orthorhombic hafnium titanate (HfTiO4) (Pmc21), -1.5% biaxial strain in the (100) plane by DFT (PBEsol) (remark: without LO-TO splitting) → ω_max(Γ) 972 cm-1
Y4IrCuZn2 (R-3m) by DFT (PBEsol) (remark: without LO-TO splitting) → ω_max(Γ) 174 cm-1
L12 NbRu3, at 7.5 GPa by DFT (PBEsol) (remark: without LO-TO splitting) → ω_max(Γ) 225 cm-1
CuPt-ordered GaAlAs2 (R3m) by DFT (PBEsol) (remark: without LO-TO splitting) → ω_max(Γ) 358 cm-1
ferrous selenide (FeSe), nanosheet, +1% biaxial strain in its plane by DFT-LDA (remark: doubtful; without LO-TO splitting) → ω_max(Γ) 352 cm-1
orthorhombic Mn3Ru3In2C2 (Pmmm) by MACE-MPA-0 (machine-learned potential) (remark: not the ground state; without LO-TO splitting) → ω_max(Γ) 556 cm-1
hexagonal KZnInH6 (P-6m2) by MACE-MPA-0 (machine-learned potential) (remark: without LO-TO splitting) → ω_max(Γ) 1805 cm-1
HfSSe (P3m1), +4.5% shear strain between [1-100] and [11-20] by PET-MAD-S 1.6+D3(BJ) (machine-learned potential) (remark: without LO-TO splitting) → ω_max(Γ) 304 cm-1
cubic platinum monogermanide (PtGe) (F-43m) by PET-OMAD-S (machine-learned potential) (remark: without LO-TO splitting) → ω_max(Γ) 236 cm-1
cubic aluminium phosphide by DFT (PBE) (remark: without LO-TO splitting) → ω_max(Γ) 427 cm-1; vs experiment: zone-centre TO phonon = 54.5 meV (zincblende)
rhombohedral Sr3CaPtO6 (R-3c) by DFT (PBE) (remark: without LO-TO splitting) → ω_max(Γ) 564 cm-1
hexagonal TiSiC2 (P63mc), -3% biaxial strain in the (0001) plane by PET-MAD-S 1.6 (machine-learned potential) (remark: without LO-TO splitting) → ω_max(Γ) 843 cm-1
tetragonal In2TlAlSb4 (P-4m2) by MACE-MPA-0 (machine-learned potential) (remark: without LO-TO splitting) → ω_max(Γ) 275 cm-1
trigonal Ag2CeAs2 (P-3m1) by PET-OMat-S+D3(BJ) (machine-learned potential) (remark: without LO-TO splitting) → ω_max(Γ) 188 cm-1
YZrCl2, nanosheet, +3.6% biaxial strain in its plane by DFT (PBE) (remark: without LO-TO splitting) → ω_max(Γ) 276 cm-1
orthorhombic Mg3ZnO4 (Cmmm) by DFT (PBEsol) (remark: without LO-TO splitting) → ω_max(Γ) 557 cm-1